Computed values

Crystal; Space group; Method; Heat of formation [eV atom⁻¹]
Al₃CaZn; I4mm; r²SCAN; -0.31
In3Te4; R-3m; optB86b-vdW; -0.28
Na₃Rh₂Sr₉; P3̄m1; r²SCAN; -0.12
AgFe₃Pt₄; P4/mmm; r²SCAN; -0.22
BaO₆W₂; Pnnm; HSE; -2.36
TiCuGa2; P4/mmm; r2SCAN+rVV10; -0.42
BiLa₃O₇; Cmcm; r2SCANh; -2.94
Ca2PI; R-3m; r²SCAN; -1.64